First-principles data

Within DFT-r2SCAN, titanium incorporated on the tungsten sublattice in 2H-WTe2 (space group P63/mmc) (12.5% Ti doping) (remark: doubtful: the moment doesn't fit the electron count, so bands are partly filled on this k-mesh) is found to have a total magnetization of the cell of 1.444 μ_B and a largest atomic spin magnetic moment of 0.285 μ_B.

Within vdW-DF2, chromium incorporated on the germanium sublattice in CuInGeO4 (space group Cc) (1 in every 4 substituted) is found to have a total magnetization of the cell of 2 μ_B.

Germanium incorporated on the bismuth sublattice in Bi2Al4O9 (space group Pbam) (1 in every 4 substituted) was studied in HLE16, where its total magnetization of the cell equals 0.999 μ_B and its largest atomic spin magnetic moment equals 0.453 μ_B.

Within DSH, neutral nickel on the scandium site in ScNiF5 (space group C2/c) (28-atom supercell) (remark: not the ground state) is found to have a total magnetization of the cell of 11 μ_B and a largest atomic spin magnetic moment of 2.545 μ_B.

Within rVV10, neutral selenium on the gallium site (site 1 of 4) in Ga4TeSe3 (space group P21/m) (32-atom supercell) is found to have a total magnetization of the cell of 0.994 μ_B and a largest atomic spin magnetic moment of 0.327 μ_B.

Within MS2, a neutral scandium vacancy (site 1 of 2) in Sc2S3 (space group C2/c) (30-atom supercell) is found to have a total magnetization of the cell of 2.938 μ_B and a largest atomic spin magnetic moment of 0.322 μ_B.

Within DFT-r2SCAN, molybdenum incorporated on the vanadium sublattice in TaVO5 (space group Pnma) (1 in every 4 substituted) (remark: doubtful: the moment doesn't fit the electron count, so bands are partly filled on this k-mesh) is found to have a total magnetization of the cell of 0.834 μ_B and a largest atomic spin magnetic moment of 0.358 μ_B.

A neutral zinc vacancy (site 2 of 5) in Cd2Zn5S6Te (space group R3m) (42-atom supercell) was studied in DFT-r2SCAN (remark: doubtful: the moment doesn't fit the electron count, so bands are partly filled on this k-mesh), where its total magnetization of the cell equals 1 μ_B and its largest atomic spin magnetic moment equals 0.251 μ_B.

Within mTASK, Sn substituting for As (6-fold site) in Sr2CdAs2 (space group Cmc21) (1 in 12) is found to have a total magnetization of the cell of 1 μ_B and a largest atomic spin magnetic moment of 0.355 μ_B.

Aluminum incorporated on the phosphorus sublattice (site 1 of 5) in BeP2 (space group C2/c) (1 in every 16 substituted) was studied in DFT-PBEsol (remark: doubtful), where its total magnetization of the cell equals 0.222 μ_B and its largest atomic spin magnetic moment equals 0.031 μ_B.

Cobalt incorporated on the copper sublattice in stannite-type Cu2ZnGeS4 (1 in every 10 substituted) was studied in SOGGA, where its total magnetization of the cell equals 2.001 μ_B and its largest atomic spin magnetic moment equals 1.513 μ_B.

Within DFT-PBEsol, selenium incorporated on the arsenic sublattice in Rb2AsP2 (space group Fmmm) (1 in every 6 substituted) (remark: doubtful) is found to have a total magnetization of the cell of 0.291 μ_B and a largest atomic spin magnetic moment of 0.028 μ_B.

Rhenium incorporated on the tin sublattice in Sr2SnO4 (space group Cmce) (1 in every 4 substituted) was studied in DFT-r2SCAN, where its total magnetization of the cell equals 3 μ_B.

Within DFT-PBEsol, gallium incorporated on the germanium sublattice (3-fold site) in Co2Hf3Ge4 (space group C2/m) (1 in every 16 substituted) is found to have a total magnetization of the cell of 0.043 μ_B and a largest atomic spin magnetic moment of 0.385 μ_B.

A neutral hydrogen vacancy (1-fold site) in K3PdH5 (space group P4/mbm) (36-atom supercell) was studied in DFT-PBEsol, where its total magnetization of the cell equals 1 μ_B and its largest atomic spin magnetic moment equals 0.150 μ_B.

Sulfur incorporated on the bromine sublattice (site 1 of 2) in CsYIn2Br6 (space group R3) (1 in every 18 substituted) was studied in DFT-r2SCAN, where its total magnetization of the cell equals 1 μ_B and its largest atomic spin magnetic moment equals 0.240 μ_B.

Within DFT-r2SCAN, Se substituting for Cl in CsICl6 (space group R-3m) (1 in 24) is found to have a total magnetization of the cell of 1 μ_B and a largest atomic spin magnetic moment of 0.390 μ_B.

Within SOGGA11, hafnium incorporated on the antimony sublattice in Ba3NiSb2O9 (space group P-3m1) (1 in every 4 substituted) (remark: doubtful: the moment doesn't fit the electron count, so bands are partly filled on this k-mesh) is found to have a total magnetization of the cell of 2.105 μ_B and a largest atomic spin magnetic moment of 1.649 μ_B.

Within PBEsol+U, a neutral oxygen vacancy (site 1 of 3) in Sr2CuP2O8 (space group C2/m) (26-atom supercell) (remark: not the ground state) is found to have a total magnetization of the cell of 2 μ_B and a largest atomic spin magnetic moment of 0.632 μ_B.

Magnesium incorporated on the lithium sublattice in LiH2AsOF6 (space group Imma) (1 in every 4 substituted) was studied in DFT-PBEsol, where its total magnetization of the cell equals 1 μ_B and its largest atomic spin magnetic moment equals 0.237 μ_B.

Within DFT-r2SCAN, palladium incorporated on the magnesium sublattice (site 1 of 2) in Mg2SiO4 (space group P-3m1) (1 in every 8 substituted) is found to have a total magnetization of the cell of 2 μ_B and a largest atomic spin magnetic moment of 1.471 μ_B.

Within DFT-PBEsol, germanium incorporated on the aluminum sublattice in GdAlO3 perovskite (1 in every 8 substituted) is found to have a total magnetization of the cell of 55 μ_B and a largest atomic spin magnetic moment of 6.764 μ_B.

Within DFT-PBEsol, a neutral platinum vacancy in HfFe4Pt (space group F-43m) (24-atom supercell) (remark: doubtful) is found to have a total magnetization of the cell of 29.25 μ_B.

Neutral interstitial copper in AgTlRhF6 (space group P312) (27-atom supercell) was studied in HSE12, where its total magnetization of the cell equals 2 μ_B and its largest atomic spin magnetic moment equals 0.849 μ_B.